Compound; System; Theory; Remark; Result
gas-phase oxidative addition Rh(C2H4)(acac) + SiH2Cl2 → Rh(SiH2Cl)(C2H4)(acac)Cl; acac: acetylacetonate; transition-state theory with Eckart tunneling on ωB97M-V//ωB97X-D3(BJ); "this method missed its lab check on rates; in ωB97M-V at 300 °C it's limited by collisions, so only an upper bound; overstated, as the saddle lies below the reactants; may be far slower at low pressure"; "log10 of the rate constant in cm³ molecule⁻¹ s⁻¹ (100 °C, high-pressure limit) -9.6; log10 of the rate constant in cm³ molecule⁻¹ s⁻¹ (200 °C, high-pressure limit) -9.5; log10 of the rate constant in cm³ molecule⁻¹ s⁻¹ (300 °C, high-pressure limit) -9.6; log10 of the rate constant in cm³ molecule⁻¹ s⁻¹ (400 °C, high-pressure limit) -9.9"
gas-phase reaction Si(OCH3)3(CH2CH2CH3) + Si(OH)(OSiH3)3 → Si(OCH3)2(CH2CH2CH3)(OSi(OSiH3)3) + CH3OH; "second reactant: a molecular model of a lone silanol; surface modeled: silica"; transition-state theory with Eckart tunneling on PW6B95-D3(BJ)//ωB97X-D3(BJ); not checked against measurements; "log10 of the rate constant in cm³ molecule⁻¹ s⁻¹ (100 °C, high-pressure limit) -26.2; log10 of the rate constant in cm³ molecule⁻¹ s⁻¹ (200 °C, high-pressure limit) -24.6; log10 of the rate constant in cm³ molecule⁻¹ s⁻¹ (300 °C, high-pressure limit) -23.6; log10 of the rate constant in cm³ molecule⁻¹ s⁻¹ (400 °C, high-pressure limit) -22.8"
the gas-phase abstraction NbF5 + SiH3 → NbF4 + SiH3F; -; transition-state theory with Eckart tunneling on CCSD(T)//ωB97X-D3(BJ); "not checked against measurements; overstated, as the saddle lies below the reactants; its basis overbinds saddles with such heavy atoms, so the barrier is probably too low"; "log10 of the rate constant in cm³ molecule⁻¹ s⁻¹ (100 °C, high-pressure limit) -14.6; log10 of the rate constant in cm³ molecule⁻¹ s⁻¹ (200 °C, high-pressure limit) -14.3; log10 of the rate constant in cm³ molecule⁻¹ s⁻¹ (300 °C, high-pressure limit) -14.1; log10 of the rate constant in cm³ molecule⁻¹ s⁻¹ (400 °C, high-pressure limit) -13.9"
ligand redistribution TiCl4(g) + SiH2I2(g) → TiCl3I(g) + SiH2ClI(g); -; transition-state theory with Eckart tunneling on CCSD(T)//ωB97X-D3(BJ); "not checked against measurements; its basis overbinds saddles with such heavy atoms, so the barrier is probably too low"; "log10 of the rate constant in cm³ molecule⁻¹ s⁻¹ (100 °C, high-pressure limit) -29.1; log10 of the rate constant in cm³ molecule⁻¹ s⁻¹ (200 °C, high-pressure limit) -26.1; log10 of the rate constant in cm³ molecule⁻¹ s⁻¹ (300 °C, high-pressure limit) -24.1; log10 of the rate constant in cm³ molecule⁻¹ s⁻¹ (400 °C, high-pressure limit) -22.7"
silylation channel of the gas-phase SiHCl3 + Si2H6 reaction leading to SiH3SiHCl2 + SiH3Cl; -; transition-state theory with Eckart tunneling on r2SCAN-D4//ωB97X-D3(BJ); not checked against measurements; "log10 of the rate constant in cm³ molecule⁻¹ s⁻¹ (100 °C, high-pressure limit) -47.2; log10 of the rate constant in cm³ molecule⁻¹ s⁻¹ (200 °C, high-pressure limit) -40.3; log10 of the rate constant in cm³ molecule⁻¹ s⁻¹ (300 °C, high-pressure limit) -35.7; log10 of the rate constant in cm³ molecule⁻¹ s⁻¹ (400 °C, high-pressure limit) -32.5"
the gas-phase silylation Ir(CH2CHCHCH2)Cp + SiH4 → Ir(CH2CHCHCH2)(SiH3) + CpH; -; transition-state theory with Eckart tunneling on PW6B95-D3(BJ)//ωB97X-D3(BJ); "not checked against measurements; in ωB97M-V at 300 °C it's limited by the products' separation, so only an upper bound"; "log10 of the rate constant in cm³ molecule⁻¹ s⁻¹ (100 °C, high-pressure limit) -35.1; log10 of the rate constant in cm³ molecule⁻¹ s⁻¹ (200 °C, high-pressure limit) -29.0; log10 of the rate constant in cm³ molecule⁻¹ s⁻¹ (300 °C, high-pressure limit) -25.0; log10 of the rate constant in cm³ molecule⁻¹ s⁻¹ (400 °C, high-pressure limit) -22.4"
abstraction MoI4(g) + H(g) → MoI3(g) + HI(g); -; transition-state theory with Eckart tunneling on CCSD(T)//ωB97X-D3(BJ); "not checked against measurements; in ωB97M-V at 300 °C it's limited by collisions, so only an upper bound; a lower saddle may exist; overstated, as the saddle lies below the reactants; its basis overbinds saddles with such heavy atoms, so the barrier is probably too low"; "log10 of the rate constant in cm³ molecule⁻¹ s⁻¹ (100 °C, high-pressure limit) -8.7; log10 of the rate constant in cm³ molecule⁻¹ s⁻¹ (200 °C, high-pressure limit) -8.6; log10 of the rate constant in cm³ molecule⁻¹ s⁻¹ (300 °C, high-pressure limit) -8.6; log10 of the rate constant in cm³ molecule⁻¹ s⁻¹ (400 °C, high-pressure limit) -8.5"
the gas-phase silylation TiF4 + SiH4 → Ti(SiH3)F3 + HF; -; transition-state theory with Eckart tunneling on r2SCAN-D4//ωB97X-D3(BJ); not checked against measurements; "log10 of the rate constant in cm³ molecule⁻¹ s⁻¹ (100 °C, high-pressure limit) -39.5; log10 of the rate constant in cm³ molecule⁻¹ s⁻¹ (200 °C, high-pressure limit) -33.7; log10 of the rate constant in cm³ molecule⁻¹ s⁻¹ (300 °C, high-pressure limit) -29.9; log10 of the rate constant in cm³ molecule⁻¹ s⁻¹ (400 °C, high-pressure limit) -27.1"
ligand redistribution TiF4(g) + BCl3(g) → TiClF3(g) + BCl2F(g); -; transition-state theory with Eckart tunneling on PW6B95-D3(BJ)//ωB97X-D3(BJ); "not checked against measurements; part of the path wasn't followed, so the barrier may be higher"; "log10 of the rate constant in cm³ molecule⁻¹ s⁻¹ (100 °C, high-pressure limit) -16.6; log10 of the rate constant in cm³ molecule⁻¹ s⁻¹ (200 °C, high-pressure limit) -15.9; log10 of the rate constant in cm³ molecule⁻¹ s⁻¹ (300 °C, high-pressure limit) -15.5; log10 of the rate constant in cm³ molecule⁻¹ s⁻¹ (400 °C, high-pressure limit) -15.2"
homogeneous gas reaction in which Ni(PF3)3 oxidatively adds HI to afford NiHI(PF3)3; -; transition-state theory with Eckart tunneling on PW6B95-D3(BJ)//ωB97X-D3(BJ); "the same calculation in ωB97M-V missed its lab check on rates; in ωB97M-V at 300 °C it's limited by collisions, so only an upper bound; overstated, as the saddle lies below the reactants; may be far slower at low pressure"; "log10 of the rate constant in cm³ molecule⁻¹ s⁻¹ (100 °C, high-pressure limit) -9.6; log10 of the rate constant in cm³ molecule⁻¹ s⁻¹ (200 °C, high-pressure limit) -9.6; log10 of the rate constant in cm³ molecule⁻¹ s⁻¹ (300 °C, high-pressure limit) -9.7; log10 of the rate constant in cm³ molecule⁻¹ s⁻¹ (400 °C, high-pressure limit) -10.1"
the gas-phase abstraction SiH2I2 + Cl → SiHI2 + HCl; -; transition-state theory with Eckart tunneling on ωB97M-V//ωB97X-D3(BJ); "a lower saddle may exist; overstated, as the saddle lies below the reactants"; "log10 of the rate constant in cm³ molecule⁻¹ s⁻¹ (100 °C, high-pressure limit) -11.1; log10 of the rate constant in cm³ molecule⁻¹ s⁻¹ (200 °C, high-pressure limit) -11.1; log10 of the rate constant in cm³ molecule⁻¹ s⁻¹ (300 °C, high-pressure limit) -11.2; log10 of the rate constant in cm³ molecule⁻¹ s⁻¹ (400 °C, high-pressure limit) -11.2"
gas-phase abstraction Si(CH3)3(N(CH3)2) + CH3 → Si(CH2)(CH3)2(N(CH3)2) + CH4; -; transition-state theory with Eckart tunneling on PBE0-D3(BJ)//ωB97X-D3(BJ); -; "log10 of the rate constant in cm³ molecule⁻¹ s⁻¹ (100 °C, high-pressure limit) -17.3; log10 of the rate constant in cm³ molecule⁻¹ s⁻¹ (200 °C, high-pressure limit) -16.5; log10 of the rate constant in cm³ molecule⁻¹ s⁻¹ (300 °C, high-pressure limit) -16.0; log10 of the rate constant in cm³ molecule⁻¹ s⁻¹ (400 °C, high-pressure limit) -15.5"
the gas-phase oxidative addition Rh(C2H4)(acac) + NH3 → RhH(C2H4)(acac)(NH2); acac: acetylacetonate; transition-state theory with Eckart tunneling on PW6B95-D3(BJ)//ωB97X-D3(BJ); "the same calculation in ωB97M-V missed its lab check on rates; may be far slower at low pressure; the pair may be trapped as a complex"; "log10 of the rate constant in cm³ molecule⁻¹ s⁻¹ (100 °C, high-pressure limit) -15.9; log10 of the rate constant in cm³ molecule⁻¹ s⁻¹ (200 °C, high-pressure limit) -15.5; log10 of the rate constant in cm³ molecule⁻¹ s⁻¹ (300 °C, high-pressure limit) -15.1; log10 of the rate constant in cm³ molecule⁻¹ s⁻¹ (400 °C, high-pressure limit) -14.8"
ligand redistribution SiH3N(CH3)2(g) + Al(CH3)2Cl(g) → SiH2ClN(CH3)2(g) + AlH(CH3)2(g); -; transition-state theory with Eckart tunneling on r2SCAN-D4//ωB97X-D3(BJ); not checked against measurements; "log10 of the rate constant in cm³ molecule⁻¹ s⁻¹ (100 °C, high-pressure limit) -21.2; log10 of the rate constant in cm³ molecule⁻¹ s⁻¹ (200 °C, high-pressure limit) -20.1; log10 of the rate constant in cm³ molecule⁻¹ s⁻¹ (300 °C, high-pressure limit) -19.3; log10 of the rate constant in cm³ molecule⁻¹ s⁻¹ (400 °C, high-pressure limit) -18.8"
homogeneous gas reaction in which RhCl(CO) oxidatively adds H2 to afford RhH2Cl(CO); -; transition-state theory with Eckart tunneling on PBE0-D3(BJ)//ωB97X-D3(BJ); "the same calculation in ωB97M-V missed its lab check on rates; spin-contaminated; needs a change of spin, so may be far slower; may be far slower at low pressure"; "log10 of the rate constant in cm³ molecule⁻¹ s⁻¹ (100 °C, singlet path, high-pressure limit) -11.7; log10 of the rate constant in cm³ molecule⁻¹ s⁻¹ (200 °C, singlet path, high-pressure limit) -11.0; log10 of the rate constant in cm³ molecule⁻¹ s⁻¹ (300 °C, singlet path, high-pressure limit) -10.6; log10 of the rate constant in cm³ molecule⁻¹ s⁻¹ (400 °C, singlet path, high-pressure limit) -10.2"
gas-phase reaction MoH2Cp2 + C6H5OH → MoH(OC6H5)Cp2 + H2; "second reactant: a molecular model of a phenolic hydroxyl; surface modeled: an oxidised carbon mask, or a resist"; transition-state theory with Eckart tunneling on r2SCAN-D4//ωB97X-D3(BJ); not checked against measurements; "log10 of the rate constant in cm³ molecule⁻¹ s⁻¹ (100 °C, high-pressure limit) -36.4; log10 of the rate constant in cm³ molecule⁻¹ s⁻¹ (200 °C, high-pressure limit) -31.9; log10 of the rate constant in cm³ molecule⁻¹ s⁻¹ (300 °C, high-pressure limit) -29.0; log10 of the rate constant in cm³ molecule⁻¹ s⁻¹ (400 °C, high-pressure limit) -26.8"
gas-phase silylation SiH2Cl2 + SiH2Cl2 → SiHCl2SiHCl2 + H2; -; transition-state theory with Eckart tunneling on CCSD(T)//ωB97X-D3(BJ); not checked against measurements; "log10 of the rate constant in cm³ molecule⁻¹ s⁻¹ (100 °C, high-pressure limit) -54.2; log10 of the rate constant in cm³ molecule⁻¹ s⁻¹ (200 °C, high-pressure limit) -45.9; log10 of the rate constant in cm³ molecule⁻¹ s⁻¹ (300 °C, high-pressure limit) -40.4; log10 of the rate constant in cm³ molecule⁻¹ s⁻¹ (400 °C, high-pressure limit) -36.5"
the gas-phase silylation TaI5 + SiH4 → Ta(SiH3)I4 + HI; -; transition-state theory with Eckart tunneling on PW6B95-D3(BJ)//ωB97X-D3(BJ); not checked against measurements; "log10 of the rate constant in cm³ molecule⁻¹ s⁻¹ (100 °C, high-pressure limit) -27.8; log10 of the rate constant in cm³ molecule⁻¹ s⁻¹ (200 °C, high-pressure limit) -24.7; log10 of the rate constant in cm³ molecule⁻¹ s⁻¹ (300 °C, high-pressure limit) -22.7; log10 of the rate constant in cm³ molecule⁻¹ s⁻¹ (400 °C, high-pressure limit) -21.2"
gas-phase oxidative addition Rh(MeCp) + Si2H6 → Rh(MeCp)(SiH3)2; -; transition-state theory with Eckart tunneling on r2SCAN-D4//ωB97X-D3(BJ); "the same calculation in ωB97M-V missed its lab check on rates; in ωB97M-V at 300 °C it's limited by collisions, so only an upper bound; needs a change of spin, so may be far slower; overstated, as the saddle lies below the reactants; may be far slower at low pressure; a path in another spin may be far faster"; "log10 of the rate constant in cm³ molecule⁻¹ s⁻¹ (100 °C, triplet path, high-pressure limit) -9.5; log10 of the rate constant in cm³ molecule⁻¹ s⁻¹ (200 °C, triplet path, high-pressure limit) -9.4; log10 of the rate constant in cm³ molecule⁻¹ s⁻¹ (300 °C, triplet path, high-pressure limit) -9.4; log10 of the rate constant in cm³ molecule⁻¹ s⁻¹ (400 °C, triplet path, high-pressure limit) -9.4"
silylation channel of the gas-phase GeCl4 + SiH4 reaction leading to GeCl3SiH3 + HCl; -; transition-state theory with Eckart tunneling on PW6B95-D3(BJ)//ωB97X-D3(BJ); not checked against measurements; "log10 of the rate constant in cm³ molecule⁻¹ s⁻¹ (100 °C, high-pressure limit) -44.5; log10 of the rate constant in cm³ molecule⁻¹ s⁻¹ (200 °C, high-pressure limit) -37.7; log10 of the rate constant in cm³ molecule⁻¹ s⁻¹ (300 °C, high-pressure limit) -33.2; log10 of the rate constant in cm³ molecule⁻¹ s⁻¹ (400 °C, high-pressure limit) -30.0"
ligand redistribution MoF6(g) + AlCl3(g) → MoClF5(g) + AlCl2F(g); -; transition-state theory with Eckart tunneling on PBE0-D3(BJ)//ωB97X-D3(BJ) (ωB97X-V for some structures); "not checked against measurements; overstated, as the saddle lies below the reactants"; "log10 of the rate constant in cm³ molecule⁻¹ s⁻¹ (100 °C, high-pressure limit) -14.3; log10 of the rate constant in cm³ molecule⁻¹ s⁻¹ (200 °C, high-pressure limit) -14.3; log10 of the rate constant in cm³ molecule⁻¹ s⁻¹ (300 °C, high-pressure limit) -14.3; log10 of the rate constant in cm³ molecule⁻¹ s⁻¹ (400 °C, high-pressure limit) -14.3"
gas-phase reaction MoF6 + cyclo[NHSiH2NHSiH2] → Mo(cyclo[NSiH2NHSiH2])F5 + HF; "second reactant: a molecular model of a silazane ring of two Si; surface modeled: silicon nitride"; transition-state theory with Eckart tunneling on ωB97M-V//ωB97X-D3(BJ); "not checked against measurements; a structure keeps a stray imaginary mode"; "log10 of the rate constant in cm³ molecule⁻¹ s⁻¹ (100 °C, high-pressure limit) -23.4; log10 of the rate constant in cm³ molecule⁻¹ s⁻¹ (200 °C, high-pressure limit) -21.6; log10 of the rate constant in cm³ molecule⁻¹ s⁻¹ (300 °C, high-pressure limit) -20.3; log10 of the rate constant in cm³ molecule⁻¹ s⁻¹ (400 °C, high-pressure limit) -19.5"
ligand redistribution InCl3(g) + Si2H6(g) → InHCl2(g) + SiH3SiH2Cl(g); -; transition-state theory with Eckart tunneling on ωB97M-V//ωB97X-D3(BJ); not checked against measurements; "log10 of the rate constant in cm³ molecule⁻¹ s⁻¹ (100 °C, high-pressure limit) -23.7; log10 of the rate constant in cm³ molecule⁻¹ s⁻¹ (200 °C, high-pressure limit) -21.7; log10 of the rate constant in cm³ molecule⁻¹ s⁻¹ (300 °C, high-pressure limit) -20.3; log10 of the rate constant in cm³ molecule⁻¹ s⁻¹ (400 °C, high-pressure limit) -19.4"
homogeneous gas reaction SiH2Cl2 + SiF2 → SiHCl2SiHF2 (bond insertion); -; transition-state theory with Eckart tunneling on PBE0-D3(BJ)//ωB97X-D3(BJ); "the same calculation in ωB97M-V missed its lab check on rates; may be far slower at low pressure"; "log10 of the rate constant in cm³ molecule⁻¹ s⁻¹ (100 °C, high-pressure limit) -26.7; log10 of the rate constant in cm³ molecule⁻¹ s⁻¹ (200 °C, high-pressure limit) -24.1; log10 of the rate constant in cm³ molecule⁻¹ s⁻¹ (300 °C, high-pressure limit) -22.3; log10 of the rate constant in cm³ molecule⁻¹ s⁻¹ (400 °C, high-pressure limit) -21.1"